First-principles data

r²SCAN+rVV10 gives the reaction Mo(NtBu)2(NMe2)* + H2 → MoH(NtBu)2* + HNMe2 on a-Ta2O5 (4.7 OH/nm²) after the reaction O-H* + Mo(NtBu)2(NMe2)2 → O-Mo(NtBu)2(NMe2)* + HNMe2 (slab cell with a surface area of 1.27 nm²) (remark: one patch of a glass that a learned potential made; the reference surface relaxed to a lower form; the slab has a lower form) a newly formed Mo-H bond length in the product of 1.71 Å.
r²SCAN+rVV10 predicts that the reaction Mo(PhEt)(PhEt·H)* + H2 → Mo(PhEt·H)(H2)* + PhEt on amorphous Al2O3 carrying chemisorbed O-Mo(PhEt)(PhEt·H)* (from Mo(PhEt)2 + O-H*, H added to one PhEt), 7.2 OH per nm² (slab cell with a surface area of 2.22 nm²) (remark: one patch of a glass that a learned potential made; the slab has a lower form) has a newly formed Mo-H bond length in the product of 1.80 Å.
r²SCAN+rVV10 predicts that the reaction MoH2(C5H5)* + H2 → MoH3* + CpH on AlN(0001), with NH2 on three in four of the top Al atoms and NH3 on the rest, carrying the product of N-H* + MoCp2H2 → N-MoH2(C5H5)* + CpH (slab cell with a surface area of 1.00 nm²) (remark: the polar slab has an unscreened field; the precursor's own reaction is doubtful) has a newly formed Mo-H bond length in the product of 1.75 Å.